{"compound": "In₅As₂Sb₃", "space_group": "Cm", "method": "r²SCAN", "average bond length from In to its 4 closest atoms [Å]": 2.764}
{"compound": "potassium indium gallium sulfide K₂InGaS₄", "space_group": "Pc", "method": "r²SCAN", "average bond length from In to its 4 closest atoms [Å]": 2.478, "average bond length from Ga to its 4 closest atoms [Å]": 2.292}